WTiSSe₃ (space group C2/m) (at a pressure of 1.5 GPa) was studied in r2SCAN+D3(BJ), where its lattice parameter along the a axis equals 25.61 Å, its lattice parameter b equals 3.300 Å, its c-axis length equals 5.804 Å, its density equals 6.944 g cm⁻³, its mean NN distance equals 2.478 Å and its shortest center-to-vertex distance in the S coordination polyhedron equals 2.410 Å.
Within r²SCAN, TaNbCN (space group R3̄m) (uniaxial strain ε = +1.2% along [0001]) is found to have a lattice parameter along the a axis of 3.139 Å, a c-axis length of 31.27 Å, a density of 11.20 g cm⁻³, a mean NN distance of 2.197 Å, a shortest center-to-vertex distance in the Ta coordination polyhedron of 2.151 Å and a distance from Ta to its farthest first-shell neighbor of 2.303 Å.
Ti₄MoSi₃ (space group Cmmm) (at a pressure of 4 GPa) was studied in r²SCAN, where its lattice parameter along the a axis equals 5.599 Å, its lattice parameter b equals 11.54 Å, its c-axis length equals 3.569 Å, its density equals 5.351 g cm⁻³, its mean NN distance equals 2.649 Å and its shortest center-to-vertex distance in the Si coordination polyhedron equals 2.629 Å.
Within r²SCAN, Ca₃ScAu₄ (space group P4/mmm) (-3% (001) biaxial strain) is found to have a lattice parameter along the a axis of 3.420 Å, a c-axis length of 14.90 Å, a density of 9.078 g cm⁻³, a mean NN distance of 3.010 Å, a shortest center-to-vertex distance in the Au coordination polyhedron of 2.877 Å and a distance from Au to its farthest first-shell neighbor of 3.168 Å.